{"formula": "L10 NiPt", "sg": "P4/mmm, #123", "xc": "GGA-PBEsol", "remark": "doubtful: the cell and its end members may not have kept one structure", "ΔE_mix vs. Fm-3m Ni and Fm-3m Pt [meV atom⁻¹]": -88.63}